DFT results

CoPd₅Si₃ (Amm2), double counting: fixed, bands: r2scan, kelvin: 600 by r²SCAN+DMFT at 600 K with a fixed double counting, paramagnetic => paramagnetic DMFT band gap 0.0 eV, largest dynamically screened local magnetic moment along a single axis in the paramagnetic phase (DMFT) 0.64 Bohr magnetons, largest equal-time local moment along one axis in DMFT 1.47 Bohr magnetons